Crystal, Space group, Case, Method, Remark, Defect formation enthalpy ΔH_f [eV]
ordered ZnS0.125Se0.875, "Cm, No. 8", "neutral vacancy on the selenium sublattice (site 5 of 5), 32-atom cell, from the pure elements", r2SCAN, -, 3.88
PtMn2Ti, "P4/mmm, No. 123", "neutral vacancy on the platinum sublattice, 32-atom cell, from the pure elements", r2SCAN+rVV10, doubtful: it includes the strain energy of another functional's geometry, 4.04
Nb6PtAl, Pm-3, "neutral Pt-on-Nb antisite, 32-atom cell, from the pure elements", PBEsol, -, -0.96
Al6GaN3P4, "R3m, No. 160", "neutral vacancy on the aluminum sublattice (site 1 of 6), 42-atom cell, from the pure elements", SCAN, doubtful: it includes the strain energy of another functional's geometry, 4.57